DFT results

compound  symmetry  case  experimental value  functional  remark  result
WSeTe  P6$_{3}$mc  +2% uniaxial strain along [11-20], other dimensions held  -  LDA  doubtful  mean electron mass 0.45 m_e
YGaN$_{2}$  P3m1  -  -  PET-OMat-S (machine-learned potential)  -  shear modulus (Hill average) 32.87 GPa; Young's modulus (Hill average) 90.39 GPa; elastic constant C11 169.9 GPa; elastic constant C12 92.28 GPa; elastic constant C13 97.67 GPa; elastic constant C33 171.9 GPa
LiNbBr$_{6}$  R$\bar{3}$  -  -  PW91  -  volume 30 Å³/atom
InTaSb$_{2}$O  C2/m  at 12 GPa  -  PBEsol  -  lattice constant a 7.587 Å; lattice constant b 10.46 Å; lattice constant c 6.505 Å; density 8.846 g/cm³; mean distance to the nearest neighbour 2.397 Å; mean distance from the Sb site to its first shell of neighbours 2.739 Å
RuNiGe$_{2}$  Pmn2$_{1}$  -  -  PBEsol  doubtful: it includes the strain energy of another functional's geometry  energy of formation -0.3 eV/atom
Zr$_{2}$PtNiSn$_{2}$  R3m  +3% uniaxial strain along [1-100]  -  PET-MAD-S 1.6 (machine-learned potential)  -  volume 21 Å³/atom
Sr  C2/m  -  Sr (Fm-3m): Young's modulus = 15.6 GPa; Sr (α (fcc), Fm-3m): shear modulus = 6.2 GPa  PBEsol  doubtful: differences from other cells or methods may come from unequal k-meshes, smearings or other settings  shear modulus (Hill average) 6.93 GPa; Young's modulus (Hill average) 17.56 GPa
AgNiCu$_{2}$  P4mm  -  -  PBEsol  -  energy of formation 0.1 eV/atom
IrAl$_{2}$  P4/mmm  +3% biaxial strain in the (001) plane  -  PBE  -  volume 18 Å³/atom
alpha-quartz-type AlPO$_{4}$  -  at 5 GPa  -  PBEsol  -  mean electron mass 0.48 m_e
TiTaRe$_{2}$  Pmmm  +2% biaxial strain in the (010) plane, other dimensions held  -  PBEsol  -  mean distance to the nearest neighbour 2.698 Å; shortest distance from Ti to its first shell of neighbours 2.698 Å; longest distance from Ti to its first shell of neighbours 2.795 Å
Nb$_{5}$C$_{2}$N$_{3}$  R$\bar{3}$m  -  -  PET-OMat-S (machine-learned potential)  -  bulk modulus 278 GPa
ordered Sn$_{0.5}$Si$_{0.5}$O$_{2}$  P2$_{1}$  -0.75% uniaxial strain along [001]  -  HSE06@PBE  -  theoretical smallest direct gap 4.999 eV
matlockite-type BiOCl  -  -  -  PBE+D3(BJ)  -  static permittivity 40
alpha-TeO$_{2}$  -  -  a = 4.796, c = 7.626 Å (paratellurite, single crystal), density = 6 g/cm³ (paratellurite, 293 K)  PBE  -  lattice constant a 4.976 Å; lattice constant c 7.628 Å; density 5.612 g/cm³
SnSi5C6  Cm  -  -  HSE06@PBE  -  theoretical smallest direct gap 2.367 eV
MgSnV2O8  Amm2  -  -  PET-OMat-S (machine-learned potential)  -  lowest optical phonon at the zone centre (negative if imaginary) -202.4 cm⁻¹
IrNiSi2  Pmn21  -  -  RPBE  -  density of states within about 0.2 eV of the Fermi level 0.179 states/eV per atom
InGaSeTe  R3m  +2.4% biaxial strain in the (0001) plane  -  PET-OMat-S+D3(BJ) (machine-learned potential)  -  volume 30 Å³/atom
Al2AsSb  P-4m2  -1% uniaxial strain along [110]  -  PET-MAD-S 1.6 (machine-learned potential)  -  energy relative to the unstrained cell 0.448 meV/atom; uniaxial stress, positive in tension -0.562 GPa
GeSiN$_{2}$O  Cm  -3.6% biaxial strain in the (001) plane  -  PET-MAD-S 1.6 (machine-learned potential)  -  volume 12 Å³/atom
TaNbC  P-3m1  -  -  r²SCAN  -  energy of formation -0.7 eV/atom
ScFe$_{6}$Sn$_{6}$  P6/mmm  -  -  r²SCAN  doubtful: it includes the strain energy of another functional's geometry  energy of formation -0.1 eV/atom
Ga3AlP4  P3m1  -  -  r²SCAN  -  theoretical band gap 1.8 eV